Calculations on an inhibitor layer of dichlorodimethylsilane (bound by SiMe2Cl2 → SiC2H6Cl* + Cl*) on pristine TiN(100) (1.78 nm² cell, 0.6 molecules per nm²) with r2SCAN+rVV10 (remark: its electronic state is in doubt) yield a mean interatomic distance of the Si-N bonds to the surface of 1.72 Å, a mean interatomic distance of the Cl-Ti bonds to the surface of 2.69 Å, a mean fragment charge (Bader) for the largest adsorbed piece of a molecule of 0.73 e and a dipole moment change per cell with respect to the uninhibited surface (positive end outward = positive) of -0.46 e Å.